DFT results

arsenious oxide (C2), tin-for-arsenic substitution (Sn_As), 1 in 12 by r²SCAN+rVV10 (remark: doubtful: it includes the strain energy of another functional's geometry) -> substitutional energy 0.75 eV
NbNi2Zn3 (P4/mmm), Mn substituting for Ni, 1 in 8 by PBEsol -> average DOS within approximately ±0.4 eV of the Fermi level 0.581 states/eV per atom, spin polarisation near the Fermi level -9.62 %, highest spin moment of any atom 3.196 Bohr magnetons
MgPSe3 (R-3), ultrathin sheet, 1 layer by LDA -> calculated lowest direct band-gap energy E_dir 2.063 eV
N5NbTi2Zr2 (R-3m), tungsten-for-niobium substitution (W_Nb), 1 in 4 by r2SCAN -> substitutional energy 2.51 eV
NbIrIn (P-62m) by LDA -> average DOS within approximately ±0.2 eV of the Fermi level 0.446 states/eV per atom
CsGaSe2 (C2/c) by HSE06 -> smallest interatomic separation 2.421 Å
FePb2C6N6 (P-3), sheet, 1 layer by HSE06 -> electron affinity 0.77 eV
CuTi2Te4 (I41/amd), In substituting for Cu, 1 in 4 by r²SCAN+D3(BJ) (remark: doubtful: it includes the strain energy of another functional's geometry) -> substitutional energy 0.00 eV
cubic double perovskite strontium aluminum niobate, copper-for-niobium substitution (Cu_Nb), 1 in 4 by HSE06 (remark: doubtful: it includes the strain energy of another functional's geometry) -> substitutional energy 13.41 eV
Ag3Cu (P-6m2) by PET-OMAD-S (machine-learned potential) (remark: without LO-TO splitting) -> ω_max(Γ) 208 1/cm
Bi2CuIn2 (C2/c), cadmium-for-indium substitution (Cd_In), 1 in 12 by SOGGA -> average DOS within approximately ±0.4 eV of the Fermi level 0.392 states/eV per atom
CaRhSi (P4/nmm), (100) surface, 4.1 Å film by PBEsol -> average DOS within approximately ±0.2 eV of the Fermi level 0.914 states/eV per atom
Fe2MnNi3 (Amm2) by HISS -> calculated band-gap energy 0.00 eV
MgNi6As4 (P-6m2) by LDA -> average DOS within approximately ±0.4 eV of the Fermi level 0.575 states/eV per atom
In2AlP3 (Cmc21), (110) surface, 8.0 Å film by PBEsol -> specific surface energy 0.68 J/m2
Cl5Cs2NbSe (I4mm), (100) facet, 3.6 Å film by LDA -> calculated lowest direct band-gap energy E_dir 1.827 eV